| Crystal | Space group | Case | Functional | Result |
|---|---|---|---|---|
| MoCu₂Se₄ | P-42m | ultrathin sheet, 1-layer | r2SCAN+rVV10 | enthalpy of formation -0.31 eV per atom |
| InPt₃La₂Si₄ | P-4m2 | neutral platinum on the silicon site (PtSi) (site 2 of 3), 30-atom supercell, referenced to the pure elements | r²SCAN | defect formation enthalpy ΔH_f 1.01 eV |
| FePt4 | I4/m | - | GGA-PBEsol | density of electronic states g(E) within roughly 0.4 eV on either side of the Fermi level 1.158 states/eV per atom; spin polarization P close to the Fermi level -13.10 %; Voigt–Reuss–Hill shear modulus 86.07 GPa; E_VRH 232.5 GPa; stiffness matrix element C11 359.4 GPa; stiffness matrix element C12 197.0 GPa |
| Sc2Ni6Si | - | (0001) film, about 11 Å thick (on the ordered crystal's own axes) | OFR2 | density of electronic states g(E) within roughly 0.2 eV on either side of the Fermi level 0.451 states/eV per atom |
| CsHg2GaTe4 | I222 | - | GGA-PBEsol | enthalpy of formation -0.39 eV per atom |
| ZnSr₂O₃ | Pnma | cadmium dopant on a zinc site (CdZn), 1 out of 8 | HSE06 | lattice parameter a 7.309 Å; unit-cell edge length b 3.483 Å; c-axis lattice parameter 13.96 Å; average bond length at the dopant site (4 nearest neighbors) 2.180 Å; relative change in mean atomic volume 1.179 % |
| BaNi2Si | Pmmn | - | r²SCAN | average volume per atom 19.8 A^3/atom |
| Al₄Nb₂La | I4/mmm | (100)-oriented surface, slab thickness = 14.0 Å | r2SCAN+SOC | WF 4.27 eV |